Computed values

According to DFT (r2SCAN), σ-Ta2Al has a rigidity modulus of 107 GPa and a Young's modulus of 270 GPa.